Simulation summary

MgAl₂Zr₇N₁₁ (Cm), wavelength: 555, thickness: 200 by PBEsol, from the optical spectrum → plasma energy of the free electrons 2.96 eV